Relaxed structures from a DFT study of Zn on Al's site at the Al core of the 30° Shockley partial in AlAs (F-43m)

They can include metastable forms and reference structures, such as a clean host or a free molecule. Learned potentials proposed many of the starting structures, and made any amorphous part.

The defect in the dipole's cell (Al287As288Zn, charge +2, net moment 1 μB), relaxed in r2SCAN:
576
Lattice="21.4726 -19.6914 0.9582 20.3661 19.6914 -0.876 0 0 16.0645" pbc="T T T"
As 12.513 9.413 -0.372
Al 14.848 10.226 -0.258
Al 28.768 10.238 -0.311
As 17.217 6.142 -0.201
As 24.185 6.134 -0.163
Al 19.54 6.953 -0.167
Al 26.49 6.959 -0.216
As 19.512 9.411 -0.189
As 26.464 9.41 -0.231
Al 21.832 10.225 -0.182
As 14.872 12.695 -0.243
As 21.833 12.683 -0.155
Al 17.207 13.508 -0.168
Al 24.147 13.5 -0.182
As 21.944 2.856 -0.076
Al 17.286 3.687 -0.13
Al 24.248 3.68 -0.095
As 17.267 15.973 -0.089
As 24.169 15.958 -0.112
Al 19.605 16.806 -0.061
Al 15.241 0.416 0.044
Al 29.059 0.445 0.049
As 12.996 -0.46 0.127
As 19.768 -0.414 0.061
Al 22.076 0.402 0.055
Al 19.905 -2.869 0.174
Al 13.017 -2.923 0.278
Al 26.911 -2.875 0.254
As 29.341 -6.962 0.393
As 31.695 -3.609 0.397
Al 10.745 -6.305 0.46
Al 31.667 -6.103 0.486
As 10.78 -3.895 0.466
As 8.403 -7.014 0.59
Al 6.103 -2.901 0.703
Al 34.066 -2.861 0.773
As 6.148 -0.429 0.842
Al 3.909 0.443 0.944
As 41.257 -0.42 1.04
As 34.311 -0.424 1.065
Al 38.958 0.416 1.089
As 4.237 2.885 1.195
Al 6.598 3.683 1.266
Al 34.568 3.796 1.433
As 6.654 6.143 1.371
As 34.603 6.23 1.491
Zn 32.266 0.664 1.572
As 32.281 3.036 1.65
Al 9 6.926 1.556
Al 11.345 10.251 1.614
As 11.441 2.817 1.664
As 13.707 6.136 1.712
Al 29.956 7.01 1.666
As 29.943 9.452 1.679
As 9.596 -0.615 1.751
Al 13.764 3.677 1.788
Al 27.7 3.704 1.845
As 27.662 6.156 1.785
Al 16.038 6.953 1.792
Al 23.021 6.951 1.843
As 16.02 9.415 1.762
As 22.991 9.407 1.824
Al 18.349 10.228 1.816
Al 25.304 10.223 1.785
As 18.363 12.69 1.841
As 25.298 12.677 1.81
As 18.459 2.862 1.901
As 25.416 2.857 1.918
Al 20.774 3.679 1.919
As 20.707 6.134 1.85
Al 20.687 13.509 1.862
As 20.737 15.97 1.939
Al 23.059 16.804 1.922
Al 21.081 -15.983 2.149
As 16.311 -0.414 2.107
As 23.27 -0.422 2.068
As 30.21 -0.407 2.099
Al 11.787 0.403 2.054
Al 18.614 0.41 2.067
Al 25.571 0.403 2.052
As 18.76 -16.815 2.178
As 21.145 -13.525 2.234
Al 23.471 -12.707 2.248
As 21.086 -3.689 2.189
Al 16.442 -2.87 2.212
Al 23.401 -2.877 2.199
Al 16.547 -12.667 2.289
As 16.539 -10.219 2.322
As 23.493 -10.246 2.28
Al 18.854 -9.411 2.279
Al 25.82 -9.436 2.328
As 18.828 -6.956 2.266
As 25.814 -6.973 2.305
Al 14.184 -6.161 2.346
Al 21.144 -6.145 2.253
As 14.143 -3.704 2.306
As 28.11 -3.695 2.294
Al 30.431 -2.844 2.342
Al 28.141 -6.16 2.377
Al 9.565 -3.015 2.391
As 30.495 -10.286 2.473
Al 11.896 -9.443 2.457
As 11.882 -6.999 2.491
As 32.836 -6.957 2.522
Al 7.24 -6.206 2.609
Al 35.178 -6.173 2.716
As 7.254 -3.756 2.661
Al 7.499 0.414 2.729
As 35.23 -3.703 2.789
Al 37.583 -2.888 2.882
As 2.834 -0.423 2.958
Al 0.544 0.421 3.006
As 37.771 -0.424 3.078
Al 35.495 0.449 3.07
As 7.82 2.822 3.26
As 35.676 2.895 3.402
Al 33.44 7.008 3.521
Al 10.19 3.587 3.606
Al 31.101 3.808 3.64
As 10.182 6.071 3.593
As 12.512 9.411 3.645
As 31.117 6.237 3.669
Al 12.511 6.933 3.698
Al 28.778 10.248 3.699
As 14.945 2.856 3.836
As 17.211 6.134 3.815
Al 19.536 6.95 3.85
Al 26.495 6.967 3.796
As 19.514 9.41 3.826
As 26.471 9.42 3.784
Al 14.846 10.227 3.76
Al 21.834 10.228 3.834
As 14.867 12.697 3.777
Al 17.202 13.507 3.849
Al 24.162 13.511 3.832
As 21.949 2.857 3.937
As 28.857 2.889 3.86
Al 17.276 3.675 3.889
Al 24.25 3.682 3.916
As 24.191 6.137 3.851
As 21.845 12.689 3.859
As 17.256 15.971 3.928
As 24.216 15.975 3.901
Al 28.99 0.441 4.027
Al 19.591 16.802 3.956
As 19.805 -0.418 4.069
As 26.719 -0.427 4.097
Al 15.087 0.408 4.081
Al 22.102 0.404 4.061
As 22.222 -16.811 4.151
Al 17.625 -15.974 4.2
Al 24.555 -15.984 4.168
As 17.612 -3.694 4.216
As 24.582 -3.697 4.229
Al 19.918 -2.873 4.188
As 12.749 -0.428 4.19
As 17.676 -13.516 4.284
As 24.626 -13.525 4.259
Al 19.995 -12.696 4.25
Al 26.961 -12.715 4.328
As 20.005 -10.238 4.285
As 26.993 -10.25 4.349
Al 15.38 -9.421 4.343
Al 22.327 -9.425 4.285
As 15.357 -6.971 4.338
As 22.31 -6.965 4.27
Al 24.633 -6.158 4.298
Al 17.666 -6.149 4.277
Al 12.959 -2.882 4.298
Al 26.903 -2.884 4.267
As 13.071 -10.248 4.433
As 29.337 -6.963 4.41
As 31.683 -3.623 4.41
Al 29.328 -9.442 4.458
Al 10.69 -6.145 4.483
Al 31.666 -6.118 4.502
As 10.646 -3.656 4.496
As 8.396 -6.994 4.604
Al 6.174 -2.899 4.714
Al 34.045 -2.892 4.789
As 6.432 -0.434 4.808
Al 4.091 0.412 4.929
As 34.306 -0.415 5.084
As 41.2 -0.424 5.065
Al 38.912 0.424 5.113
As 4.267 2.868 5.201
Al 6.616 3.672 5.265
Al 34.598 3.778 5.445
As 6.663 6.136 5.375
As 34.592 6.214 5.515
Al 32.241 0.666 5.593
Al 9.005 6.926 5.565
Al 11.346 10.25 5.63
As 11.398 2.787 5.705
As 32.269 3.045 5.663
As 13.696 6.117 5.732
Al 29.948 7.016 5.688
As 29.94 9.456 5.694
Al 13.742 3.652 5.814
As 27.656 6.159 5.803
Al 16.03 6.942 5.808
As 16.018 9.406 5.776
As 22.99 9.404 5.839
Al 18.347 10.223 5.83
Al 25.302 10.219 5.801
As 25.293 12.671 5.83
As 18.464 2.861 5.914
As 25.407 2.859 5.935
Al 20.777 3.678 5.932
Al 27.689 3.71 5.859
As 20.708 6.134 5.864
Al 23.021 6.95 5.857
As 18.365 12.686 5.853
Al 20.69 13.507 5.873
As 20.744 15.969 5.943
Al 23.065 16.808 5.923
Al 18.626 0.409 6.049
As 16.33 -0.421 6.059
As 23.25 -0.425 6.095
As 30.177 -0.417 6.097
Al 25.544 0.406 6.081
As 18.748 -16.811 6.197
Al 21.073 -15.98 6.167
As 21.081 -3.692 6.211
Al 16.441 -2.875 6.211
Al 23.396 -2.88 6.219
As 21.141 -13.522 6.251
Al 16.542 -12.676 6.308
Al 23.466 -12.7 6.265
As 16.534 -10.227 6.345
As 23.492 -10.241 6.297
Al 18.851 -9.415 6.298
Al 25.821 -9.433 6.347
As 18.824 -6.96 6.289
As 25.816 -6.969 6.322
Al 14.187 -6.167 6.345
Al 21.141 -6.149 6.273
As 14.143 -3.712 6.283
As 28.111 -3.687 6.312
Al 11.661 0.389 6.272
Al 11.895 -9.448 6.44
As 11.884 -7.005 6.437
Al 28.144 -6.158 6.396
Al 30.444 -2.88 6.371
As 30.496 -10.286 6.487
As 32.836 -6.957 6.542
Al 7.235 -6.217 6.635
Al 9.538 -3.011 6.628
Al 35.176 -6.164 6.734
As 7.232 -3.772 6.715
As 35.219 -3.686 6.815
Al 37.579 -2.888 6.9
As 2.862 -0.416 6.903
Al 0.566 0.422 6.973
Al 7.369 0.438 6.95
As 37.733 -0.42 7.106
Al 35.456 0.465 7.176
As 9.542 -0.606 7.251
As 7.782 2.857 7.297
As 35.666 2.905 7.441
Al 33.434 7.023 7.544
Al 10.168 3.605 7.636
As 10.174 6.083 7.611
Al 31.089 3.793 7.708
As 31.117 6.227 7.681
Al 12.508 6.935 7.714
As 12.514 9.412 7.66
Al 28.767 10.238 7.716
As 14.969 2.858 7.849
As 17.218 6.141 7.83
Al 26.487 6.96 7.817
As 19.513 9.41 7.842
As 26.463 9.41 7.802
Al 14.849 10.226 7.772
Al 21.832 10.224 7.85
As 14.874 12.696 7.785
Al 24.148 13.499 7.849
As 28.842 2.894 7.876
Al 17.287 3.686 7.902
Al 24.245 3.68 7.938
As 24.183 6.134 7.869
Al 19.54 6.952 7.865
As 21.834 12.682 7.876
Al 17.21 13.506 7.861
As 17.271 15.971 7.935
As 24.17 15.957 7.919
As 21.943 2.855 7.956
Al 19.609 16.805 7.966
As 19.765 -0.416 8.091
As 26.723 -0.425 8.104
Al 15.242 0.416 8.076
Al 22.072 0.401 8.084
Al 28.992 0.458 8.072
As 22.23 -16.812 8.157
Al 17.624 -15.973 8.224
Al 24.565 -15.986 8.171
As 17.593 -3.688 8.234
As 24.582 -3.697 8.245
Al 19.904 -2.871 8.205
As 12.997 -0.461 8.159
As 17.673 -13.517 8.303
As 24.63 -13.527 8.266
Al 19.993 -12.698 8.269
Al 26.967 -12.725 8.338
As 20.006 -10.24 8.301
Al 22.328 -9.426 8.303
As 22.312 -6.967 8.287
Al 24.634 -6.157 8.316
Al 17.655 -6.145 8.294
Al 13.018 -2.923 8.31
Al 26.901 -2.882 8.289
As 26.995 -10.256 8.363
As 13.051 -10.221 8.45
Al 15.369 -9.415 8.361
As 15.341 -6.962 8.357
As 29.337 -6.965 8.428
As 31.687 -3.621 8.441
Al 29.329 -9.446 8.473
Al 10.744 -6.305 8.491
Al 31.666 -6.119 8.523
As 10.78 -3.896 8.498
As 8.402 -7.014 8.62
Al 6.103 -2.901 8.734
Al 34.046 -2.859 8.826
As 6.149 -0.429 8.871
Al 3.912 0.444 8.972
As 41.257 -0.42 9.062
Al 38.961 0.419 9.108
As 34.229 -0.386 9.155
As 4.238 2.885 9.226
Al 6.599 3.683 9.298
As 6.654 6.143 9.403
Al 34.574 3.782 9.486
As 34.592 6.218 9.53
Al 9.001 6.925 9.588
Al 11.347 10.248 9.647
As 11.442 2.817 9.697
As 32.256 3.047 9.704
As 13.708 6.136 9.744
Al 29.944 7.024 9.701
As 29.939 9.462 9.709
As 9.596 -0.614 9.783
Al 13.765 3.677 9.82
As 27.657 6.157 9.82
Al 16.038 6.952 9.823
As 16.022 9.413 9.792
Al 18.35 10.227 9.847
Al 25.303 10.223 9.818
As 25.298 12.677 9.842
As 18.46 2.861 9.934
Al 27.696 3.705 9.898
As 20.706 6.134 9.883
Al 23.02 6.951 9.877
As 22.991 9.407 9.856
As 18.364 12.689 9.871
Al 20.689 13.508 9.892
As 25.41 2.859 9.954
Al 20.774 3.678 9.952
As 20.74 15.969 9.967
Al 23.061 16.803 9.952
As 16.312 -0.414 10.139
As 23.253 -0.425 10.102
As 30.121 -0.427 10.105
Al 11.787 0.403 10.085
Al 18.615 0.41 10.1
Al 25.546 0.407 10.093
As 18.761 -16.814 10.208
Al 21.083 -15.983 10.179
As 21.081 -3.692 10.222
Al 16.442 -2.87 10.245
Al 23.395 -2.88 10.234
Al 32.263 0.678 10.159
As 21.145 -13.524 10.266
Al 16.541 -12.675 10.325
Al 23.471 -12.707 10.28
As 23.492 -10.247 10.313
Al 18.851 -9.415 10.312
As 18.825 -6.96 10.299
As 25.813 -6.973 10.338
Al 21.141 -6.148 10.286
As 14.143 -3.704 10.338
As 28.101 -3.694 10.331
As 16.535 -10.226 10.355
Al 25.82 -9.437 10.361
Al 14.183 -6.161 10.378
Al 28.14 -6.162 10.413
Al 9.564 -3.015 10.423
Al 30.427 -2.872 10.391
As 30.495 -10.286 10.506
Al 11.895 -9.442 10.49
As 11.882 -6.998 10.523
As 32.84 -6.96 10.557
Al 7.239 -6.205 10.639
Al 35.184 -6.175 10.744
As 7.254 -3.755 10.693
As 35.241 -3.704 10.815
Al 7.498 0.413 10.761
Al 37.599 -2.895 10.91
As 2.839 -0.424 10.985
Al 0.551 0.422 11.029
As 37.814 -0.434 11.099
Al 35.544 0.418 11.148
As 7.819 2.822 11.293
As 35.684 2.878 11.444
Al 10.19 3.586 11.638
As 10.182 6.07 11.625
Al 33.438 7.013 11.563
Al 31.106 3.85 11.729
As 31.106 6.27 11.7
Al 12.511 6.932 11.73
As 12.513 9.409 11.678
Al 28.775 10.254 11.732
As 17.211 6.134 11.848
Al 26.494 6.968 11.834
As 26.47 9.42 11.817
Al 14.848 10.223 11.789
As 14.871 12.691 11.803
As 14.945 2.856 11.868
As 28.869 2.879 11.896
Al 17.276 3.676 11.922
As 24.189 6.138 11.885
Al 19.536 6.95 11.883
As 19.513 9.41 11.859
Al 21.834 10.228 11.867
As 21.844 12.69 11.892
Al 17.205 13.503 11.881
Al 24.162 13.511 11.865
As 24.215 15.976 11.934
As 21.949 2.858 11.972
Al 24.25 3.683 11.956
As 17.263 15.967 11.96
Al 19.596 16.8 11.987
As 19.803 -0.418 12.104
As 26.693 -0.429 12.129
Al 15.087 0.409 12.113
Al 22.099 0.405 12.101
Al 28.966 0.42 12.107
As 22.224 -16.81 12.181
Al 17.628 -15.975 12.234
Al 24.557 -15.983 12.198
As 17.611 -3.693 12.249
Al 19.917 -2.873 12.222
As 12.75 -0.428 12.222
As 17.676 -13.517 12.317
As 24.628 -13.524 12.29
Al 19.995 -12.697 12.283
As 20.005 -10.239 12.317
Al 22.327 -9.425 12.318
As 22.309 -6.966 12.302
Al 24.632 -6.159 12.333
Al 17.666 -6.148 12.31
As 24.578 -3.699 12.263
Al 12.959 -2.881 12.331
Al 26.897 -2.882 12.309
Al 26.962 -12.714 12.36
As 26.995 -10.248 12.381
Al 15.38 -9.419 12.377
As 15.357 -6.969 12.37
As 29.342 -6.96 12.443
As 31.701 -3.616 12.445
As 13.072 -10.243 12.466
Al 29.33 -9.44 12.49
Al 10.689 -6.142 12.515
Al 31.671 -6.114 12.535
As 10.646 -3.654 12.528
As 8.394 -6.989 12.636
Al 6.173 -2.9 12.747
Al 34.074 -2.885 12.82
As 6.43 -0.434 12.841
Al 4.089 0.412 12.962
As 34.387 -0.435 13.147
As 41.225 -0.426 13.091
Al 38.945 0.424 13.14
Al 32.244 0.678 13.147
As 4.266 2.868 13.234
Al 6.615 3.672 13.298
As 6.663 6.137 13.407
Al 34.592 3.776 13.48
As 34.598 6.215 13.547
Al 9.005 6.926 13.597
As 11.398 2.787 13.738
As 32.283 3.031 13.691
Al 29.942 7.031 13.726
As 29.937 9.468 13.728
Al 11.346 10.252 13.662
Al 13.741 3.652 13.846
As 13.695 6.117 13.765
As 27.658 6.155 13.835
Al 16.03 6.943 13.841
As 16.017 9.407 13.809
Al 25.302 10.22 13.834
As 18.464 2.862 13.947
Al 27.703 3.701 13.898
As 20.708 6.135 13.898
Al 23.021 6.951 13.891
As 22.99 9.406 13.872
Al 18.347 10.224 13.864
As 18.364 12.687 13.888
As 25.292 12.672 13.863
Al 20.688 13.508 13.907
As 25.414 2.859 13.97
Al 20.777 3.679 13.966
As 20.742 15.97 13.979
Al 23.064 16.808 13.957
As 16.33 -0.42 14.093
As 23.253 -0.423 14.133
As 30.254 -0.378 14.1
Al 18.626 0.41 14.084
Al 25.549 0.406 14.127
As 18.756 -16.81 14.227
Al 21.078 -15.978 14.198
As 21.082 -3.691 14.244
Al 16.442 -2.874 14.244
As 21.145 -13.52 14.283
Al 16.544 -12.674 14.341
Al 23.469 -12.698 14.297
As 23.494 -10.239 14.329
Al 18.852 -9.414 14.331
As 18.825 -6.959 14.321
Al 21.142 -6.148 14.306
As 14.144 -3.711 14.315
As 28.124 -3.677 14.342
Al 23.396 -2.878 14.254
Al 11.66 0.389 14.304
As 16.537 -10.224 14.377
Al 25.823 -9.429 14.379
As 25.821 -6.964 14.353
Al 14.188 -6.165 14.378
Al 28.15 -6.148 14.428
Al 30.454 -2.836 14.391
As 30.497 -10.286 14.519
Al 11.894 -9.443 14.472
As 11.884 -7.001 14.469
As 32.837 -6.956 14.574
Al 7.235 -6.217 14.67
As 7.231 -3.771 14.748
Al 9.537 -3.011 14.661
Al 35.182 -6.175 14.762
As 35.237 -3.708 14.838
Al 37.589 -2.887 14.931
As 2.863 -0.416 14.939
Al 0.567 0.422 15.012
Al 7.367 0.438 14.984
As 37.788 -0.424 15.127
Al 35.515 0.453 15.207
As 9.541 -0.606 15.284
As 7.781 2.857 15.33
As 35.678 2.902 15.467
As 10.174 6.083 15.643
Al 33.434 7.028 15.573
Al 10.166 3.605 15.668
Al 31.118 3.792 15.74
As 31.12 6.23 15.701
Al 12.508 6.936 15.746
As 14.968 2.858 15.881
As 28.866 2.887 15.907
As 26.766 -0.418 16.13
As 22.23 -16.811 16.191
Al 24.564 -15.986 16.204
Al 17.625 -15.972 16.255
As 17.68 -13.515 16.334
As 24.631 -13.526 16.298
Al 19.997 -12.695 16.3
As 20.01 -10.237 16.333
Al 22.33 -9.423 16.335
As 22.315 -6.964 16.318
Al 24.638 -6.153 16.347
Al 17.656 -6.142 16.327
As 17.595 -3.686 16.266
As 24.59 -3.692 16.276
Al 26.967 -12.724 16.37
As 26.996 -10.255 16.395
Al 15.371 -9.412 16.392
As 15.342 -6.959 16.389
As 13.053 -10.216 16.48
Al 29.33 -9.442 16.504
